## Bi2Te2Se (P21/m), free carriers (electrons)
HSE06 + SOC results
S at carrier concentration 1e+18 cm⁻³ and T = 300 K: -246 μV K⁻¹
S at carrier concentration 1e+19 cm⁻³ and T = 300 K: -183 μV K⁻¹
S at carrier concentration 1e+20 cm⁻³ and T = 300 K: -100 μV K⁻¹
S at carrier concentration 1e+21 cm⁻³ and T = 300 K: -24 μV K⁻¹

## C2H6K3O8P (P-1)
r2SCAN+rVV10 results
remark: without LO-TO splitting
highest phonon wavenumber at q = 0 (without LO–TO splitting): 3563 cm⁻¹

## tetragonal copper chromite (I41/amd)
DFT-HSE06 results
clamped-ion dielectric permittivity ε(∞): 5.36
refraction index: 2.32
birefringence: 0.064
optical reflectivity at photon energies below Eg: 0.158
electronic contribution to the polarizability: 10.1 Å³ per formula unit

## PtSr2SbO6 (C2/m), T/K = 300
DFT-r2SCAN results
median mean free path (MFP) of heat-conducting phonons: 35 nm
v_median of heat-carrying phonons: 2.9 km s⁻¹
median heat-carrier lifetime: 11 ps

## Li2MgSi (P-43m)
DFT-r2SCAN results
mean onsite force constant of the lithium atoms: 40 N/m
mean onsite force constant of the magnesium atoms: 84 N/m
mean onsite force constant of the silicon atoms: 88 N/m

## KScS2O8 (P-3m1)
DFT-r2SCAN results
calculated smallest valence-to-conduction band separation at the same k-point: 4.74 eV

## AlMnCa2Se5 (Cmc21)
DFT-r2SCAN results
remark: without LO-TO splitting
highest phonon wavenumber at q = 0 (without LO–TO splitting): 426 cm⁻¹

## RuSc3C4 (Immm)
DFT-r2SCAN results
remark: has imaginary modes; without LO-TO splitting
highest phonon wavenumber at q = 0 (without LO–TO splitting): 1145 cm⁻¹